First-principles data

Calculations on the SnSe(010) (Cmcm)/Zn₂SnO₄(001) (Imma) [spinel (100)] heterojunction with r2SCAN+rVV10 with HSE06 band edges yield a VBM of SnSe relative to Zn₂SnO₄ of 2.62 eV and a CBM of SnSe relative to Zn₂SnO₄ of 0.30 eV.
With r2SCAN+rVV10 with dielectric-dependent hybrid r2SCAN band edges, we obtain for the CdGeAs₂(100) (I-42d)/MgGeAs₂(100) (I-42d) heterojunction, lattice match 2 (remark: not checked against measurements) a VBM of CdGeAs₂ relative to MgGeAs₂ of 0.44 eV and a CBM of CdGeAs₂ relative to MgGeAs₂ of -0.79 eV.